* CoNiSi₂ (P2₁), (001)-oriented surface, film thickness 8.8 Å: r²SCAN+rVV10 (remark: doubtful: it includes the strain energy of another functional's geometry) γ_surf 1.67 J m-2